Calculated properties

When Pb2MgGeSe3S (Pmm2) is calculated with r²SCAN, the energy of mixing from Pb2MgGeS4 and Pb2MgGeSe4 in the Pmm2 structure is 7.142 meV/atom.